According to r2SCAN, orthorhombic TlTcO4 (Pnma) has an E_form of -1.46 eV per atom.